r2SCAN run on monoclinic Rb₆BaBi₄Zr₄O₁₈ (P2/m) finished: mean atomic volume = 18.8 Å3/atom